ordered Ga0.125Al0.875N (Cm), aluminum-site tungsten, ordered alloy, Wyckoff position 4b, coordinated by 4 N at an average distance of 1.89 Å by r²SCAN -> shortest W–N bond length, q = +3 1.87 Å, W dopant offset from the lattice site at q = +3 0.04 Å, shortest W–N bond length, q = +2 1.90 Å, W dopant offset from the lattice site at q = +2 0.11 Å, shortest W–N bond length, q = +1 1.99 Å, W dopant offset from the lattice site at q = +1 0.18 Å
gaseous MoI4⁻, quartet, anion of: molybdenum tetraiodide by ωB97X-D3(BJ) -> zero-point energy 0.068 eV, lowest normal-mode frequency (harmonic) 24 1/cm, largest harmonic wavenumber 257 1/cm
amorphous In-Ga-Zn oxide (In:Ga:Zn = 2:1:1), O atom (bonded to 2 In and 1 Ga; to 2 In, 1 Ga and 1 Zn without the defect; 3.66 Å from the defect) at an O vacancy (charge 0; the missing O was bonded to 1 In, 1 Ga and 1 Zn; nearest metals Zn at 1.5 Å, Ga at 1.7 Å, In at 2.1 Å, Ga at 2.9 Å and Zn at 3.5 Å) by r²SCAN (remark: such values missed their lab check; a learned potential made the glass) -> ¹⁷O quadrupole coupling constant (C_Q) 4.59 MHz, η (EFG) 0.56
2,2,6,6-tetramethyl-3,5-heptanedione (enol) adsorbed on β-Si3N4(0001) with 6.0 NH2 and 6.0 NH per nm², adsorbed without dissociation, 0.67/nm² by RPBE-D3//r2SCAN+rVV10 (remark: not checked against measurements) -> binding energy to the surface (negative if bound) -0.75 eV
a-HfO2 with an OH site density of 6.7 sites/nm², reaction OH* + BuCCH → C6H9* + H2O (BuCCH = 1-hexyne), lateral cell area: 1.19 nm² by r2SCAN+rVV10 (remark: not checked against measurements; one patch of a glass that a learned potential made) -> ΔEr for forming the adsorbed products from the non-interacting reactants -0.33 eV, net reaction energy with reactants and products at infinite separation 0.62 eV, ΔE_des (gaseous product) 0.95 eV
ferroelectric orthorhombic zirconium(IV) oxide, zirconium-site carbon by r²SCAN -> number of unpaired electrons (q = +4) 0.0, number of unpaired electrons (q = +3) 1, number of unpaired electrons (q = +1) 1, number of unpaired electrons (q = 0) 0.0, number of unpaired electrons (q = -2) 0.0, on-site magnetic moment of C in the +3 charge state, integrated over the PAW sphere 0.00 Bohr magnetons
reduced-density amorphous InGaZnO4 (ρ = 4.75 g cm⁻³), O atom (bonded to 2 Ga and 1 Zn at 1.87 to 1.91 Å), non-defective cell, melt-quench realization 5 by r2SCAN with semicore states (remark: such values missed their lab check; a learned potential made the glass) -> ¹⁷O quadrupole coupling constant (C_Q) 5.89 MHz
non-crystalline In–Ga–Zn oxide with [In]:[Ga]:[Zn] = 1:3:6, Ga atom (bonded to 5 O; 3.94 Å from the defect) at interstitial H (charge -1; as a hydroxyl; nearest metals Zn at 2.4 Å, Zn at 2.4 Å, Zn at 2.6 Å, Zn at 2.7 Å and In at 2.7 Å) by LAK on r2SCAN geometries (remark: such values missed their lab check; a learned potential made the glass; it may ionize in a larger cell; metals trap two of the electrons, and in HSE06 such forms are almost never as stable as charge +1; the sign means little, as η is near 1) -> ⁷¹Ga quadrupolar coupling constant C_Q -13.2 MHz
interstitial hydrogen near the SiO2/Si(111) heterointerface, on the a-SiO2 side, 1.2 Å from interface 2, bonds: 1 O at charge +1, 1 Si at charge -1 by r²SCAN (remark: one site in one model; the same calculation in HSE06 missed its lab check) -> E(+1/0) − EV, with EV of Si 0.37 eV, E(+1/-1) − EV, with EV of Si 0.44 eV, E(0/-1) − EV, with EV of Si 0.52 eV
the gas-phase dissociation AlH(OEt) → AlH + OEt by r2SCAN-D4//ωB97X-D3(BJ) (remark: not checked against measurements; a structure keeps a stray imaginary mode) -> bond dissociation energy D_0 3.54 eV
dried amorphous SiO2 with 1.4 × 10¹⁴ free OH/cm² and strained, exposed surface Si, reaction O-H* + Ru(tmm)(CO)3 → O-Ru(CO)3(tmm·H)* (Ru(tmm)(CO)3 = tricarbonyl(trimethylenemethane)ruthenium) at a full inhibitor layer of aniline (bound by aniline → C6H6N* + H*; 1.4 per nm²), lateral cell area: 1.45 nm² by rev-vdW-DF2//r2SCAN+rVV10 (remark: not checked against measurements; one patch of a glass that a learned potential made; the slab has a lower form) -> ΔEr for forming the adsorbed products from the non-interacting reactants -0.44 eV
chlorine on nitrogen's site in a stack of monoclinic ZrO2(010) sandwiched between TiN(001) electrodes with 5.5 more oxygen atoms per nm², interface 1, electrode-side interfacial plane, coordination 5 Ti, 9.2×10^13 cm^-2 by GGA-PBEsol (remark: one site in one model; includes a wider rearrangement of the stack; not checked against measurements) -> E^f at EF of the metal electrode, vs. Cl2 and N2 molecules 0.71 eV